DFT-PBE gives W2FeB2 (Immm) a unit-cell parameter a of 3.171 Å, a lattice parameter b of 4.586 Å, a c of 7.136 Å, a density of 14.24 g/cm³, an average nearest-neighbor distance of 2.108 Å and a mean nearest-neighbour (NN) distance of iron for a coordination number of 4 of 2.084 Å.
vdW-DF-C09 gives a neutral Lu vacancy in fluorite-type LuH2 (Fm-3m) (24-atom cell) an electronic density of states near the Fermi level (within about 0.4 eV) of 0.181 states/eV per atom.
DFT-PBE gives a (111)-oriented film of PtSn2 (about 11 Å thick, with Ag for the outermost Sn) a theoretical VBM–CBM gap of 0.0 eV.
LDA (VWN) predicts that Mn2Fe2Co10NiPd (I4/mmm, tetragonal) has a net magnetic moment μ of 1.1 μB/atom.